[PBE+D3(BJ)] TiSnS2Se2 in Pm: formation energy = -0.80 eV per atom
[DFT (LDA)] IrSi in P2₁3 (remark: doubtful: it includes the strain energy of another functional's geometry): formation energy = -0.65 eV per atom [lab value: IrSi (Pnma): formation enthalpy = -133.89 kJ/mol]
[SCAN] Sn₄Ge₃ in C2/m (remark: doubtful: it includes the strain energy of another functional's geometry): formation energy = 0.26 eV per atom
[PET-OMat-S (machine-learned potential)] Al₃InGa₂As₆ in P1: formation energy = -0.38 eV per atom